Computed values

amorphous SiO2 with 4.1 OH/nm², reaction O-H* + Hf(OiPr)4 → O-Hf(OiPr)3* + iPrOH (Hf(OiPr)4 = tetraisopropoxohafnium) at a full inhibitor layer of (dimethylamino)trimethylsilane (bound by SiMe3(NMe2) + H* → SiC3H9* + C2H7N; 2.8 per nm²), 1.45 nm² cell, gas at 10 Pa | transition-state theory on ωB97M-V//r2SCAN+rVV10 (remark: not checked against measurements; one patch of a glass that a learned potential made; the slab has a lower form; with estimated vibrations) | Ea(from adsorbed state, 250 °C) in the Arrhenius rate law 1.01 eV | log10 of the forward rate constant from the adsorbed state (s⁻¹) at 250 °C -0.1 | log10 of the back-reaction rate constant in s⁻¹ at 250 °C 9.0 | log10 of the probability of reaction per gas-surface collision at 250 °C -12.0
amorphous HfO2 with 6.7 OH/nm², reaction [C6H13S]* + HfCp(NMe2)3 → NMe2* + [C6H13S]Hf(C5H5)(NMe2)2 (HfCp(NMe2)3 = (cyclopentadienyl)tris(dimethylamido)hafnium) at a full inhibitor layer of hexanethiol (bound by HexSH + OH* → C6H13S* + H2O; 4.2 per nm²), less one molecule per cell,, 1.19 nm² cell, gas at 10 Pa | transition-state theory on ωB97M-V//r2SCAN+rVV10 (remark: not checked against measurements; from a constrained structure, not a true saddle; one patch of a glass that a learned potential made; with estimated vibrations) | Ea(from adsorbed state, 250 °C) in the Arrhenius rate law 1.35 eV | log10 of the forward rate constant from the adsorbed state (s⁻¹) at 250 °C -4.9 | log10 of the back-reaction rate constant in s⁻¹ at 250 °C 0.1 | log10 of the probability of reaction per gas-surface collision at 250 °C -14.7
amorphous Si3N4 surface with 4.3 NH2 nm⁻² and 4.3 NH nm⁻², reaction [C2H4S2]H* + MoCl5 → [C2H4S2]MoCl4* + HCl at a full inhibitor layer of 1,2-ethanedithiol (bound by ethanedithiol + NH2* → C2H5S2* + NH3; 3.4 per nm²), less one molecule per cell,, 1.16 nm² cell, gas at 10 Pa | transition-state theory on optB88-vdW//r2SCAN+rVV10 (remark: not checked against measurements; its edge-sharing tetrahedra may be unusually reactive; one patch of a glass that a learned potential made; the reference layer relaxed to a lower form; the slab has a lower form; with estimated vibrations) | Ea(from adsorbed state, 400 °C) in the Arrhenius rate law 0.69 eV | log10 of the forward rate constant from the adsorbed state (s⁻¹) at 400 °C 8.0 | log10 of the back-reaction rate constant in s⁻¹ at 400 °C 9.9 | log10 of the probability of reaction per gas-surface collision at 400 °C -0.1
clean (0001) surface of ruthenium, reaction Ru(EtCp)(dmpd) → C14H19Ru* + H* (by C-H scission; Ru(EtCp)(dmpd) = (2,4-dimethylpentadienyl)(ethylcyclopentadienyl)ruthenium) at a full inhibitor layer of (dimethylamino)trimethylsilane (bound by SiMe3(NMe2) → SiC5H14N* + ½ H2; 1.9 per nm²), 1.57 nm² cell, gas at 10 Pa | transition-state theory on r2SCAN+rVV10 (remark: not checked against measurements; the inhibitors move aside, over an unknown barrier; with estimated vibrations) | Ea(from adsorbed state, 250 °C) in the Arrhenius rate law 0.85 eV | log10 of the prefactor of the reaction from the adsorbed state in s⁻¹ at 250 °C 14.0 | log10 of the forward rate constant from the adsorbed state (s⁻¹) at 250 °C 5.8 | log10 of the back-reaction rate constant in s⁻¹ at 250 °C -0.1 | log10 of the probability of reaction per gas-surface collision at 250 °C -7.5
clean (110) surface of tungsten, reaction HfCl4 → HfCl3* + Cl* at a full inhibitor layer of 2,2,6,6-tetramethyl-3,5-heptanedione (enol) (bound by Hthd → C11H19O2* + ½ H2; 1.3 per nm²), 1.48 nm² cell, gas at 10 Pa | transition-state theory on rev-vdW-DF2//r2SCAN+rVV10 (remark: not checked against measurements; from a constrained structure, not a true saddle; the top may be a constrained point on the way into the layer; with estimated vibrations) | Ea(from adsorbed state, 250 °C) in the Arrhenius rate law 0.85 eV | log10 of the forward rate constant from the adsorbed state (s⁻¹) at 250 °C 3.9 | log10 of the back-reaction rate constant in s⁻¹ at 250 °C -1.1 | log10 of the probability of reaction per gas-surface collision at 250 °C -9.2
amorphous Al2O3 with 7.2 OH/nm², reaction O-H* + Mo(PhEt)2 → O-Mo(PhEt)(PhEt·H)* (Mo(PhEt)2 = bis(ethylbenzene)molybdenum) at a full inhibitor layer of bis(dimethylamino)dimethylsilane (bound by SiMe2(NMe2)2 + H* → SiC4H12N* + C2H7N; 1.8 per nm²), less one molecule per cell,, 1.11 nm² cell, gas at 10 Pa | transition-state theory on optB88-vdW//r2SCAN+rVV10 (remark: not checked against measurements; an unconfirmed saddle; crowded by its periodic images; one patch of a glass that a learned potential made; the slab has a lower form; with estimated vibrations) | Ea(from adsorbed state, 250 °C) in the Arrhenius rate law 1.53 eV | log10 of the forward rate constant from the adsorbed state (s⁻¹) at 250 °C -2.5 | log10 of the forward turnover frequency in s⁻¹ at 250 °C, neglecting the reverse reaction -2.7